Simulation summary

With r2SCAN, we obtain for Ag3GdSe3 (space group R-3, no. 148) an energy of formation of -0.85 eV/atom.
Calculations on Tl2Ni3F8 (space group R-3m) with r²SCAN+U yield a volume of 16.2 Å³/atom.
With r2SCAN, we obtain for interstitial Zn in orthorhombic Ag3Sn a binding energy of one added Zn atom of -1.62 eV, a voltage for one added Zn atom of -0.81 V, a volume that one added Zn atom takes up of 26.9 Å³ and a change of the cell's net moment with one Zn atom added of 0.00 μB.
Calculations on a neutral Al vacancy in YAl (space group Cmcm) with r²SCAN+rVV10 yield a change of the net moment by a vacancy of 0.27 μB.
With r2SCAN, we obtain for Ag2HgGeS4 (space group Pc) a binding energy of a hydrogen-like donor of 11.9 meV, an orbital radius of a hydrogen-like donor of 47.3 Å and a static permittivity that screens a point charge of 12.8.
Calculations on NTiZnZr (space group Cmcm, no. 63) with r2SCAN yield an energy of formation of -1.05 eV/atom.
With r2SCAN, we obtain for a neutral missing Cu atom in Cu2Hf3Se8Tl2 (space group C2/m, no. 12) a change of the net moment by a vacancy of 0.00 μB.
With r²SCAN+rVV10, we obtain for NdTe2Tl (space group R-3m, no. 166) a volume of 35.9 Å³/atom.
Calculations on ordered Ga0.5Al0.5Sb (1 0 0) (space group P-4m2, no. 115) with HSE06, as a correction to r²SCAN+rVV10 yield an ionisation energy by HSE06 of 4.97 eV and an electron affinity by HSE06 at the most stable face of 3.80 eV.
With r2SCAN, we obtain for B2LiRu2 (1 0 0) (space group Cmmm, no. 65) an adsorption energy of whole H2O in r2SCAN of -0.94 eV.
With r²SCAN+rVV10, we obtain for LaSSb (space group P4/nmm, no. 129) (nonmagnetic calculation) a volume of 26.3 Å³/atom.
With r²SCAN+rVV10, we obtain for Ag2MgSnTe4 (space group I-4, no. 82) a density of 5.46 g/cm³, an energy above competing phases of 35 meV/atom and a cohesive energy of 3.05 eV/atom.
Calculations on PbGe3S4 (space group Pm) with r²SCAN+rVV10 yield a shear modulus of 24 GPa and a Young's modulus of 59 GPa.
With r2SCAN, we obtain for Al2GeMn2 (space group C2/m, no. 12) a largest atomic moment of 2.85 μB, a magnetisation of 0.00 T, a size of the spin polarisation at Fermi level of 0.00 % and a lead of parallel spins over the best other order of -8 meV per magnetic atom.
Calculations on the (30-31) surface of Fe3InSn2 (space group P6/mmm) with r2SCAN yield a surface energy of 1.20 J/m2.
Calculations on GaNSnSr2 (space group P2_1/m, no. 11) with r²SCAN+rVV10 yield a density of 4.95 g/cm³, an energy above competing phases of -14 meV/atom and a cohesive energy of 3.84 eV/atom.
With r²SCAN+rVV10, we obtain for Ge4IrPt3Se4 (space group P1, no. 1) an energy of formation of -0.54 eV/atom.
Calculations on Fe5Ga3Sn2 (space group Cmcm) with r2SCAN yield an energy of formation of 0.03 eV/atom.
With HSE06, we obtain for Ti6N5 (space group C2/m) a calculated band gap of 0.00 eV.
With r2SCAN, we obtain for Hf3NZr (space group Pmn2_1, no. 31) a mean surface energy of the equilibrium shape of 2.099 J/m², a share of the equilibrium shape on its main form of face of 37 %, a flatness of the equilibrium shape of 1.08, an elongation of the equilibrium shape of 1.04, a sphericity of the equilibrium shape of 0.95 and a formation energy of a 5 nm particle of -0.529 eV per atom.
With r²SCAN+rVV10, we obtain for In2Se6Zn3 (space group R3, no. 146) an energy of formation of -0.75 eV/atom.
With r2SCAN, we obtain for Al8Cu4Tm (space group I4/mmm, no. 139) (remark: 4f moments left out) a net moment of 0.00 μB/atom.
Calculations on AgInMg2Te4 (2 1 1) (space group I-42m, no. 121) with r2SCAN yield a surface energy of 0.43 J/m2.
Calculations on AsKMg (space group P4/nmm, no. 129) with r²SCAN+rVV10 yield a calculated band gap of 1.81 eV.
With r2SCAN, we obtain for B2O6TlY (01-12) (space group R-3, no. 148) a surface energy of 0.98 J/m2.
Calculations on Ba2CrO4 (0 0 1) (space group P2_1/c, no. 14) with r2SCAN yield a surface energy of 0.62 J/m2.
With r2SCAN, we obtain for the (010) surface of Cu2MgIn2S5 (space group Cm) a surface energy of 0.58 J/m2.
With r2SCAN, we obtain for Hf3Ni2Si3 (0 1 0) (space group Cmcm, no. 63) (nonmagnetic calculation) a surface energy of 2.11 J/m2.
Calculations on Ga2O6Sr3 (space group I4/mmm, no. 139) with r²SCAN+U yield a bulk modulus of 126 GPa.
With r²SCAN+rVV10, we obtain for BiSbSiZn (11-20) (space group R3m, no. 160) a surface energy of 0.47 J/m2.
With r²SCAN+rVV10, we obtain for Al2GeMgN4 (space group Pmn2_1, no. 31) a shear modulus of 110 GPa and a Young's modulus of 277 GPa.
With PET-MAD corrected by r²SCAN, by classical dynamics, we obtain for Mg3MoO6 (space group R3, no. 146) (remark: an upper limit) a log10 of O's tracer diffusion coefficient (or its upper limit) at 1200 K with 2% of its sites empty, in dynamics under a potential corrected by DFT of -8.40 cm²/s and a log ionic conductivity of O (or its upper limit) at 1200 K with 2% of its sites empty of -2.88 log₁₀ of S/cm.